Computed values

MnP-type palladium monosilicide, (001) facet, 15.2 Å slab | LDA | work function: 4.9 eV
Zr3Si2, (100) thin film, ≈11 Å thick, Si → As substitution at the outermost Si sites | GGA-PBE | work function: 3.7 eV
Zr3Ti2C5 in C2/m, No. 12, (010) facet, 4.6 Å slab | GGA-PBE | work function: 3.1 eV
ZrV2CN2 in P3m1, No. 156, (11-20) facet, 4.5 Å slab | PW91 | work function: 3.4 eV
molybdenum monoboride in I4_1/amd, No. 141, (110) facet, 6.6 Å slab | LDA | work function: 5.2 eV
trigonal tellurium in P3_121, No. 152, (10-11) facet, 15.8 Å slab | GGA-PBEsol (remark: doubtful: the cells may differ in a second way, such as a distortion that only some of them made, so their differences needn't come from the stated change) | work function: 4.6 eV; vs expt.: Te (hexagonal, P3121): work function 4.95 eV
Ge3Si3C2 in P3m1, No. 156, (11-20) facet, 5.0 Å slab | GGA-PBE | work function: 4.7 eV
Fe4Ni in Fmmm, No. 69, (010) facet, 5.9 Å slab | GGA-PBEsol | work function: 5.0 eV
NbMoAs4 in C2/m, No. 12, (100) facet, 12.6 Å slab | GGA-PBE | work function: 4.7 eV
Ni2SiGe in Pmc2_1, No. 26, (010) facet, 11.3 Å slab | r²SCAN | work function: 4.4 eV
BiTaSe4, 2D sheet | WC | work function: 5.5 eV
indium(II) sulfide in Pnnm, No. 58, (010) facet, 21.4 Å slab | PBE+D3 | work function: 4.4 eV
TiMoN2 in P-3m1, No. 164, (10-10) facet, 9.7 Å slab | rVV10 | work function: 4.4 eV
AuCdSn2 in P-3m1, No. 164, (10-10) facet, 15.6 Å slab | GGA-PBEsol | work function: 4.2 eV
palladium diarsenide in I4/mmm, No. 139, 2D sheet, 5 monolayers | r2SCAN+rVV10 | work function: 4.7 eV
HfCoNiSi2 in I-4m2, No. 119, (100) facet, 3.7 Å slab | GGA-PBE | work function: 4.2 eV
Pt2GeSi in Pmn2_1, No. 31, (100) facet, 7.3 Å slab | GGA-PBEsol | work function: 4.9 eV
IrPtGe2 in Pmn2_1, No. 31, (010) facet, 11.0 Å slab | GGA-PBE | work function: 4.8 eV
YCu, (110) film, about 7 Å thick | rSCAN | work function: 3.4 eV
Hf2ZrC3 in Immm, No. 71, (001) facet, 14.6 Å slab | LDA | work function: 3.9 eV
L10 CoPt in P4/mmm, No. 123, (110) facet, 5.7 Å slab | GGA-PBE | work function: 5.1 eV
PtCoO2 delafossite, (11-20) facet, 8.4 Å slab | r²SCAN | work function: 4.7 eV
alpha-Sr2VO4, (001) facet, 12.6 Å slab | HSE (remark: doubtful: this k-mesh is coarse for a metal) | work function: 2.2 eV
Ga13C2, (0001) thin film, ≈12 Å thick, Ga → Sn substitution at the outermost Ga sites | GGA-PBEsol | work function: 4.8 eV